Computed values

Task: estimate the PET-OMAD-S (machine-learned potential) result for Sr4CdInSn2 (Pmm2).
Answer: volume 34 Å³/atom

Q: What does HLE17 give for a CoPt2Cu(110) slab (P4/mmm) (5.7 Å thick film)?
A: The net magnetic moment is 0.7 μB/atom.

Q: What does SevenNet-0 (machine-learned potential) give for TiRhAs (F-43m)?
A: The bulk modulus is 147 GPa.

Q: What does r2SCAN+rVV10 give for a free-standing 2D crystal of ZrSnTe4 (Cmc21) (2-layer-thick film)?
A: The ionization energy is 4.7 eV.

Q: What does vdW-DF-cx give for a Sn-on-Ga substitution in GeGa2O4 (Ama2) (sublattice concentration 1/12) (remark: doubtful)?
A: The calculated widest gap near the Fermi level is 1.499 eV.

Q: What does DFT-r2SCAN give for a Li-on-Ti substitution (12-fold site) in Ti5Se4 (I4/m) (10% Li-doped)?
A: The lattice constant a is 9.608 Å, the lattice constant c is 3.544 Å, the mean distance from the doped site to its 12 nearest neighbours is 2.787 Å and the change in volume per atom is -0.127 %.

Q: What does DFT-r2SCAN give for a S-on-As substitution (next to 3 Al and 1 In) in In4Al3As7 (Imm2) (sublattice concentration 1/14)?
A: The substitution energy is 0.3 eV.

Task: estimate the DFT-r2SCAN result for SnSO5 (C2/c).
Answer: mean electron effective mass 0.60 m_e

Q: What does DFT-r2SCAN give for a neutral Hf-site vacancy (next to 3 C and 3 N) in Hf2TaC2N (P3m1) (54-atom cell, μ_i = μ_i(pure element))?
A: The formation energy is 4.4 eV.

Q: What does GAM give for a Mn3IrSi(001) slab (P213) (12.5 Å thick film)?
A: The net magnetic moment is 2.1 μB/atom.

Q: What does SCAN+rVV10 give for Ti3V (Cmcm)?
A: The density of states within about 0.2 eV of the Fermi level is 1.133 states/eV per atom.

Task: estimate the DFT-PBEsol result for a neutral Al-site vacancy (next to 6 Al and 6 Ti) in Ti5NbAl2C4 (P3m1) (48-atom cell, μ_i = μ_i(pure element)).
Answer: formation energy 3.0 eV

Task: estimate the DFT-r2SCAN result for Ti7PtAg4 (C2/m).
Answer: calculated band gap 0.0 eV

Task: estimate the DFT (LDA) result for the (110) surface of NbRhSb (F-43m) (10.9 Å film) (remark: doubtful: it includes the strain energy of another functional's geometry).
Answer: surface energy 1.4 J/m2

Q: What does DFT-r2SCAN give for a SrRhGa(100) slab (P4/nmm) (17.4 Å thick film)?
A: The density of states within about 0.2 eV of the Fermi level is 0.463 states/eV per atom.

Task: estimate the DFT-PBEsol result for a (110) film of K2NaZnF6 (about 9 Å thick, with Br for the outermost F).
Answer: calculated band gap 0.0 eV

Task: estimate the DFT-r2SCAN result for a CaBi2O4(110) slab (C2/m) (13.3 Å thick film).
Answer: ionization energy 5.8 eV

Q: What does DFT-r2SCAN give for a Ga-on-Zn substitution (site 3 of 3) in CdZn5Te6 (R3) (sublattice concentration 1/20) (remark: doubtful: the moment doesn't fit the electron count, so bands are partly filled on this k-mesh)?
A: The net spin moment of the cell is 0.750 μB and the largest spin moment on one atom is 0.186 μB.

Task: estimate the DFT-HSE06 result for a slab model of the (100) surface of BaZnAl3 (~13 Å thick, outermost Zn replaced by Ga).
Answer: work function 3.5 eV

Q: What does r2SCAN+D3(BJ)-ATM give for CdHgZn2Se4 (Pm)?
A: The calculated widest gap near the Fermi level is 0.751 eV and the calculated gap between filled and empty levels is 0.751 eV.

Task: estimate the DFT-HSE06 result for a Ni-on-Co substitution in CoCu2Al2 (I4mm) (sublattice concentration 1/5).
Answer: density of states within about 0.4 eV of the Fermi level 0.236 states/eV per atom, spin polarisation near the Fermi level -19.46 %, net spin moment of the cell 5.63 μB and largest spin moment on one atom 1.587 μB

Task: estimate the DFT-r2SCAN result for a neutral Ge antisite on the Cu site in TaCuGe2 (P4/nmm) (cell size N_atoms = 32).
Answer: mean outward shift of the defect site's first shell of neighbours 0.055 Å and largest shift of a host atom 0.154 Å

Task: estimate the DFT-r2SCAN result for Zr substituting for W in VW2CN2 (P-6m2) (1 in 8).
Answer: substitution energy -1.6 eV

Q: What does DFT-PBEsol give for a Ba6PtS5(010) slab (C2/m) (13.4 Å thick film)?
A: The electron affinity is 2.1 eV.